First-principles data

When the W-Cr compound W7Cr [Im-3m, cubic] is calculated with revTPSS, the mass density is 18.30 g cm⁻³ and the Fermi-level density of states is 0.48 per eV per atom. We ran r2SCAN meta-GGA on ZnMoO4 [I-4] and found that its mass density is 2.55 g cm⁻³ and its cohesive energy is 5.02 eV atom⁻¹. Measurements on ZnMoO4 (P-1) find a density of 4.34 g/cm³. When aluminum titanium nitride (AlTi2N3) [R3m, rhombohedral] is calculated with r2SCAN meta-GGA, the V/N is 10.2 Å³ per atom. We ran r2SCAN+rVV10 on SbSiTe4 [P-1, triclinic] and found that its V/N is 33.9 Å³ per atom. When magnesium hafnium titanium carbide (MgHfTi2C2) [P63/mmc, hexagonal] is calculated with r2SCAN meta-GGA, the formation enthalpy is -0.72 eV atom⁻¹. When hafnium indium bismuth selenide (HfInBiSe) [C2/c, monoclinic] is calculated with r2SCAN+rVV10, the V/N is 25.5 Å³ per atom. When rhodium vanadium oxide (Rh3V2O10) [P21/c, monoclinic] is calculated with r2SCAN+rVV10 (remark: the magnetic order is undecided), the net spin moment is 0.07 μB/atom. We ran r2SCAN meta-GGA on K2VO(SeO4)2 [Cc] and found that its shear modulus is 28 GPa and its Young's modulus E is 70 GPa. When AlSbO4 [P-421m, tetragonal] is calculated with diffusion Monte Carlo on cohesion (with LDA's fixed nodes, against r2SCAN+rVV10), the DMC correction to the cohesive energy is -0.07 eV atom⁻¹. We ran r2SCAN+U on iron fluoride (Fe2F7) [Imma, orthorhombic] and found that its V/N is 13.7 Å³ per atom. When chromium tin phosphide (CrSn3P4) [P-1, triclinic] is calculated with r2SCAN+rVV10, the mass density is 5.52 g cm⁻³, the cohesive energy is 3.70 eV atom⁻¹ and the Fermi-level density of states is 0.266 per eV per atom. When WRh3As5 [Pnma] is calculated with r2SCAN+rVV10, the formation enthalpy is -0.36 eV atom⁻¹.